Simulation summary

[DFT (PBEsol)] Ta2NbMoC4 (space group C2/m), +1.5% biaxial strain in the (100) plane: lattice parameter along the a axis = 10.23 angstrom, cell parameter along the b axis = 3.165 angstrom, c-axis length = 5.505 angstrom, mass density = 11.34 g/cc, average nearest-neighbour interatomic distance = 2.201 angstrom, shortest Mo–X distance (X in the first shell) = 2.226 angstrom
[DFT (PBE)] SrCaV2O6 (space group P4/mmm): lattice parameter along the a axis = 3.837 angstrom, c-axis length = 7.659 angstrom, mass density = 4.793 g/cc, average nearest-neighbour interatomic distance = 2.066 angstrom